Simulation summary

Calculations on SiH3(NiPr2)/GaN(10-10), clean surface (molecular adsorbate, areal density 1.01 nm⁻²) with r²SCAN+rVV10 (remark: at best metastable, as a reacted form is lower in r2SCAN+rVV10) yield a distortion energy of the surface on adsorption of 0.27 eV, an adsorbate preparation energy of 0.55 eV, an adsorbate-surface interaction energy E_int at the adsorbed geometry of -2.19 eV and a nonlocal dispersion contribution to the adsorption energy of -0.68 eV.
Calculations on N2/In0.5Ga0.5As(110), clean surface (molecular adsorbate, areal density 0.69 nm⁻²) with r²SCAN+rVV10 (remark: the alloy is an ordered stand-in) yield a distortion energy of the surface on adsorption of 0.00 eV, an adsorbate preparation energy of 0.00 eV, an adsorbate-surface interaction energy E_int at the adsorbed geometry of -0.19 eV, a nonlocal dispersion contribution to the adsorption energy of -0.09 eV, a ΔZPVE upon adsorption of 0.02 eV and a highest harmonic wavenumber of the adsorbate of 2422 cm⁻¹.
Calculations on Zr(NMe2)4 (TDMAZ) adsorbed on the pristine Ti(0001) surface (molecular adsorbate, areal density 0.84 nm⁻²) with r²SCAN+rVV10 (remark: may include a change of the slab's magnetic state; the slab's magnetism is unchecked; the slab's magnetism is probably much exaggerated; at best metastable, as a reacted form is lower in r2SCAN+rVV10) yield a distortion energy of the surface on adsorption of 1.46 eV, an adsorbate preparation energy of 2.53 eV, an adsorbate-surface interaction energy E_int at the adsorbed geometry of -7.37 eV and a nonlocal dispersion contribution to the adsorption energy of -1.04 eV.
With r²SCAN+rVV10, we obtain for C2H6 adsorbed on hydroxylated wurtzite ZnO(0001) with 5.6 bridging OH per nm² (molecular adsorbate, areal density 0.92 nm⁻²) (remark: the slab has an unscreened polarization field) a distortion energy of the surface on adsorption of 0.00 eV, an adsorbate preparation energy of 0.00 eV, an adsorbate-surface interaction energy E_int at the adsorbed geometry of -0.35 eV and a nonlocal dispersion contribution to the adsorption energy of -0.21 eV.
With r²SCAN+rVV10, we obtain for HCOOH adsorbed on a free monolayer of h-BN (coverage 0.74 per nm², intact) a distortion energy of the surface on adsorption of 0.02 eV, an adsorbate preparation energy of 0.01 eV, an adsorbate-surface interaction energy E_int at the adsorbed geometry of -0.31 eV, a nonlocal dispersion contribution to the adsorption energy of -0.12 eV, a ΔZPVE upon adsorption of 0.02 eV and a highest harmonic wavenumber of the adsorbate of 3479 cm⁻¹.
With r²SCAN+rVV10, we obtain for GaEt3 adsorbed on amorphous Al2O3 with 7.2 F per nm² (molecular adsorbate, areal density 0.90 nm⁻²) (remark: one small patch, and a learned potential made the glass; the surface is metastable, as it has a lower form; a bond of the surface opens) a distortion energy of the surface on adsorption of 1.37 eV, an adsorbate preparation energy of 1.49 eV, an adsorbate-surface interaction energy E_int at the adsorbed geometry of -3.94 eV and a nonlocal dispersion contribution to the adsorption energy of -0.56 eV.
Calculations on MgCp2 adsorbed on amorphous HfO2 with 6.7 F per nm² (coverage 0.84 per nm², intact) with r²SCAN+rVV10 (remark: partly dissociated, with a bond stretched by over 18%; one small patch, and a learned potential made the glass; the surface is metastable, as it has a lower form; a bond of the surface opens) yield a distortion energy of the surface on adsorption of 0.89 eV, an adsorbate preparation energy of 1.74 eV, an adsorbate-surface interaction energy E_int at the adsorbed geometry of -4.10 eV and a nonlocal dispersion contribution to the adsorption energy of -0.66 eV.
Calculations on NF3 on defective single-layer MoS2 (unsupported), with 1 in 16 S sites of the top S layer vacant (molecular adsorbate, areal density 0.72 nm⁻²) with r²SCAN+rVV10 (remark: at best metastable, as a reacted form is lower in r2SCAN+rVV10) yield a distortion energy of the surface on adsorption of 0.00 eV, an adsorbate preparation energy of 0.00 eV, an adsorbate-surface interaction energy E_int at the adsorbed geometry of -0.22 eV, a nonlocal dispersion contribution to the adsorption energy of -0.17 eV, a ΔZPVE upon adsorption of 0.01 eV and a highest harmonic wavenumber of the adsorbate of 1039 cm⁻¹.
Calculations on Mo(C6H6)2 on an otherwise clean W(110) surface (molecular adsorbate, areal density 0.88 nm⁻²) with r²SCAN+rVV10 (remark: partly dissociated, with a bond stretched by over 18%) yield a distortion energy of the surface on adsorption of 0.47 eV.
Calculations on CoCp2 adsorbed on hydroxylated β-Ga2O3(010), with 5.8 terminal OH and 5.8 bridging OH per nm² (coverage 0.73 per nm², intact) with r²SCAN+rVV10 yield a distortion energy of the surface on adsorption of 0.19 eV, an adsorbate preparation energy of 0.05 eV, an adsorbate-surface interaction energy E_int at the adsorbed geometry of -1.23 eV and a nonlocal dispersion contribution to the adsorption energy of -0.54 eV.
With r²SCAN+rVV10, we obtain for O3 on fluorine-treated anatase TiO2(001), terminal F density 4.7 nm⁻² (molecular adsorbate, areal density 0.78 nm⁻²) (remark: the real surface's reconstruction is left out) a distortion energy of the surface on adsorption of 0.14 eV, an adsorbate preparation energy of 0.02 eV, an adsorbate-surface interaction energy E_int at the adsorbed geometry of -0.64 eV, a nonlocal dispersion contribution to the adsorption energy of -0.18 eV, a ΔZPVE upon adsorption of 0.05 eV and a highest harmonic wavenumber of the adsorbate of 1215 cm⁻¹.
Calculations on EtSH adsorbed on β-Si3N4(0001) with 6.0 Si-H and 6.0 NH per nm² (molecular adsorbate, areal density 0.67 nm⁻²) with r²SCAN+rVV10 yield a distortion energy of the surface on adsorption of 0.01 eV, an adsorbate preparation energy of 0.01 eV, an adsorbate-surface interaction energy E_int at the adsorbed geometry of -0.47 eV and a nonlocal dispersion contribution to the adsorption energy of -0.23 eV.
Calculations on CHF3/monolayer WS2, freestanding (molecular adsorbate, areal density 0.72 nm⁻²) with r²SCAN+rVV10 yield a distortion energy of the surface on adsorption of 0.00 eV, an adsorbate preparation energy of 0.00 eV, an adsorbate-surface interaction energy E_int at the adsorbed geometry of -0.19 eV, a nonlocal dispersion contribution to the adsorption energy of -0.14 eV, a ΔZPVE upon adsorption of 0.01 eV and a highest harmonic wavenumber of the adsorbate of 3089 cm⁻¹.